First-principles data

cubic ZrPtBa2O6 [Fm-3m, cubic] by r2SCAN -> Ba 5p orbital occupancy per atom 5.9, VBM-referenced center of mass of the occupied Ba 5p partial DOS -11.14 eV, Pt 5d orbital occupancy per atom 7.6, VBM-referenced center of mass of the occupied Pt 5d partial DOS -3.84 eV, Zr 4d orbital occupancy per atom 2.0, VBM-referenced center of mass of the occupied Zr 4d partial DOS -3.82 eV
BaP [C2/m] by r2SCAN + spin-orbit coupling -> magnitude of the valence-band spin splitting 0.00 meV, α (VB spin splitting) 0.00 eV Å, conduction-electron spin splitting 0.00 meV, conduction-band spin-splitting constant α 0.00 eV Å